DFT results

| formula | case | functional | remark | result |
|---|---|---|---|---|
| a C dangling bond (backed by three Si) with added O near the interface of SiO2 on the polar faces of 4H-SiC | 0.9 Å into the 4H-SiC from interface 2, the C face, (000-1), of 4H-SiC against SiO2 | DFT-HSE06 | one site in one model | net spin moment (charge state +1) 2 μB; length of the O atom's shortest bond, to C (charge state +1) 1.248 Å; intrinsic atomic orbital (IAO) charge of the O atom (charge state +1) -0.19 e; largest Hirshfeld spin of one atom, on O (charge state +1) 0.78 μB |
| V_O–F complex near the a-ZrO2/a-Al2O3 interface | in the amorphous ZrO2, 1.8 Å away from interface 1 | DFT-HSE06 | one site in one model | net spin moment (charge state +1) 0.00 μB; length of the F atom's shortest bond, to Zr (charge state +1) 2.129 Å; intrinsic atomic orbital (IAO) charge of the F atom (charge state +1) -0.54 e |
| V_O with NH added, near the amorphous Al2O3/amorphous InGaZnO4 interface | in the amorphous InGaZnO4, 0.2 Å away from interface 1 | DFT-HSE06 | one site in one model; the passivant doesn't stay bonded at the defect | net spin moment (charge state +6) 0.00 μB |
| N vacancy plus Cl close to the interface between Si3N4 and a polar face of Al0.25Ga0.75N | Al0.25Ga0.75N(0001) metal face/a-Si3N4 interface 1, 1.2 Å into the Si3N4 | DFT-HSE06 | one site in one model | net spin moment (charge state 0) 0.00 μB; length of the Cl atom's shortest bond, to Si (charge state 0) 2.128 Å; intrinsic atomic orbital (IAO) charge of the Cl atom (charge state 0) -0.16 e |
| O-site C with added H close to the a-SiO2/a-InGaZnO4 interface | in the amorphous InGaZnO4, 1.7 Å away from interface 1 | DFT-HSE06 | one site in one model; the passivant doesn't stay bonded at the defect; its depth differs with its charge | net spin moment (charge state 0) 1 μB; largest Hirshfeld spin of one atom, on C (charge state 0) 0.64 μB |
| interstitial H near the interface of amorphous La2O3 on amorphous SiO2 | 1.6 Å into the amorphous La2O3 from interface 1, bonded to 1 La + 1 O at charge +1, bonded to 3 La at charge -1 | DFT-HSE06 | one site in one model; its depth differs with its charge | net spin moment (charge state -1) 0.00 μB; length of the H atom's shortest bond, to La (charge state -1) 2.338 Å; intrinsic atomic orbital (IAO) charge of the H atom (charge state -1) -0.27 e |
| Si dangling bond (backed by two Si and one O) with added H near the interface of SiO2 on Si(001) under 1.5% biaxial tension | z = 0.8 Å into Si, with z = 0 at interface 2 | DFT-HSE06 | one site in one model | net spin moment (charge state 0) 0.00 μB |
| oxygen vacancy with 2 incorporated hydrogen atoms near the interface of monoclinic HfO2(001) on amorphous SiO2 | 5.9 Å from interface 1, on the monoclinic HfO2 side | DFT-HSE06 | one site in one model; its depth differs with its charge | net spin moment (charge state -3) 1 μB; largest Hirshfeld spin of one atom, on Hf (charge state -3) 0.43 μB |
| an O vacancy near the interface of amorphous ZrO2 on amorphous SiO2 | 0.6 Å into the amorphous ZrO2 from interface 2, at a site bonded to 1 Si + 2 Zr | DFT-HSE06 | one site in one model | net spin moment (charge state -1) 1 μB; shortest distance across the vacancy, Si-Zr (charge state -1) 3.10 Å; largest Hirshfeld spin of one atom, on Zr (charge state -1) 0.42 μB |
| N on O's site near the interface of amorphous Al2O3 on amorphous InGa3Zn2O8 | 0.7 Å into the amorphous Al2O3 from interface 1, at a site bonded to 3 Al | DFT-HSE06 | one site in one model | net spin moment (charge state +5) 0.00 μB; length of the N atom's shortest bond, to O (charge state +5) 1.180 Å; intrinsic atomic orbital (IAO) charge of the N atom (charge state +5) 0.38 e |
| Mo vacancy near the interface of amorphous HfO2 on monolayer MoS2 | depth 3.1 Å in the MoS2 monolayer from interface 2, 6 S neighbours | HSE06+D3(BJ) | one site in one model; the carrier is trapped on other atoms nearby | net spin moment (charge state -1) 1 μB; shortest distance across the vacancy, S-S (charge state -1) 2.03 Å; largest Hirshfeld spin of one atom, on Mo (charge state -1) 0.57 μB |
| Si vacancy with added 2 H near the interface of HfSiO4 on Si(001) | interface 1 (HfSiO4 on the upper Si(001) face), 3.1 Å into the Si | DFT-HSE06 | one site in one model | net spin moment (charge state 0) 0.00 μB |
| an O vacancy near the interface of amorphous Al2O3 on β-Ga2O3(-201) | 3.1 Å into the amorphous Al2O3 from interface 1, at a site bonded to 3 Al | DFT-HSE06 | one site in one model | net spin moment (charge state 0) 0.00 μB; shortest distance across the vacancy, Al-Al (charge state 0) 3.24 Å |
| normal Si–Si bond plus one extra Cl atom near the interface of SiO2 with Si0.75Ge0.25(001) pseudomorphically strained to Si | 1.6 Å deep in Si0.75Ge0.25, measured from interface 1 | DFT-HSE06 | one site in one model; the passivant doesn't stay bonded at the defect; the defect moves or rebonds away from this site; its depth differs with its charge | net spin moment (charge state +1) 0.00 μB; length of the Cl atom's shortest bond, to Si (charge state +1) 2.062 Å; intrinsic atomic orbital (IAO) charge of the Cl atom (charge state +1) -0.23 e |
| O-site C with added H close to the a-HfO2/a-In3GaZn2O8 interface | in the amorphous In3GaZn2O8, 0.5 Å away from interface 1 | DFT-HSE06 | one site in one model; the passivant doesn't stay bonded at the defect | net spin moment (charge state +4) 1 μB; largest Hirshfeld spin of one atom, on Ga (charge state +4) 0.32 μB |
| interstitial O near the interface of ZrO2/SiO2 on Si(001) | 2.4 Å into the amorphous SiO2 from interface 3, the second interface of SiO2 with ZrO2, bonded to 2 Si at charge 0, bonded to 2 Si at charge -2 | DFT-HSE06 | one site in one model; the defect moves or rebonds away from this site | net spin moment (charge state 0) 0.00 μB; length of the O atom's shortest bond, to Si (charge state 0) 1.583 Å; intrinsic atomic orbital (IAO) charge of the O atom (charge state 0) -0.92 e |
| Si-site N complexed with H in the vicinity of the Si(001)–Si3N4 interface | z = 2.1 Å into Si, with z = 0 at interface 1 | DFT-HSE06 | one site in one model | net spin moment (charge state +2) 0.00 μB |
| an N dangling bond (backed by two Si and one Ga) with Se in place of the N near the interface of Si3N4 on the polar faces of GaN | 1.4 Å into the amorphous Si3N4 from interface 1, the Ga face, (0001), of GaN against Si3N4 | DFT-HSE06 | one site in one model | net spin moment (charge state 0) 0.00 μB; length of the Se atom's shortest bond, to Si (charge state 0) 2.298 Å; intrinsic atomic orbital (IAO) charge of the Se atom (charge state 0) -0.10 e |
| interstitial oxygen close to the interface of a-HfO2 on 1L WSe2 | 0.1 Å into the monolayer WSe2 from interface 1, bonded to 1 Hf + 1 Se at charge 0, bonded to 3 Hf at charge -2 | HSE06+D3(BJ) | one site in one model; the defect moves or rebonds away from this site; its depth differs with its charge | net spin moment (charge state -2) 0.00 μB; length of the O atom's shortest bond, to Hf (charge state -2) 2.098 Å; intrinsic atomic orbital (IAO) charge of the O atom (charge state -2) -0.83 e |
| Si vacancy near the interface of a pseudomorphically strained Si layer on Si0.75Ge0.25(001) | d = 7.4 Å into Si from interface 1, 4 bonded Si neighbours | DFT-HSE06 | one site in one model | net spin moment (charge state +1) 1 μB; shortest distance across the vacancy, Si-Si (charge state +1) 3.73 Å; largest Hirshfeld spin of one atom, on Si (charge state +1) 0.39 μB |
| near-interface H_i at the Al0.25Ga0.75N(0001)/Al2O3 interface | depth 4.8 Å in amorphous Al2O3 from interface 1 (Ga-polar (0001) Al0.25Ga0.75N/a-Al2O3), q = +1: bonded to 1 O, q = -1: bonded to 1 Al | DFT-HSE06 | one site in one model | net spin moment (charge state -1) 0.00 μB; length of the H atom's shortest bond, to Al (charge state -1) 1.616 Å; intrinsic atomic orbital (IAO) charge of the H atom (charge state -1) -0.26 e |
| O vacancy with added F near the interface of amorphous SiO2 on monolayer MoS2 | in the amorphous SiO2, 1.8 Å away from interface 1 | HSE06+D3(BJ) | one site in one model | net spin moment (charge state +1) 0.00 μB; length of the F atom's shortest bond, to Si (charge state +1) 1.579 Å; intrinsic atomic orbital (IAO) charge of the F atom (charge state +1) -0.55 e |
| Al vacancy near the SiO2/polar-Al0.25Ga0.75N interfaces | 0.6 Å into the Al0.25Ga0.75N from interface 1, the metal face, (0001), of Al0.25Ga0.75N against SiO2, at a site bonded to 3 N + 1 O | DFT-HSE06 | one site in one model | net spin moment (charge state -2) 1 μB; shortest distance across the vacancy, N-O (charge state -2) 2.90 Å; largest Hirshfeld spin of one atom, on N (charge state -2) 0.76 μB |
| Ge vacancy near the SiO2/Ge(001) interface | d = 7.7 Å into Ge from interface 1, 4 bonded Ge neighbours | DFT-HSE06 | one site in one model | net spin moment (charge state -2) 0.00 μB; shortest distance across the vacancy, Ge-Ge (charge state -2) 3.12 Å |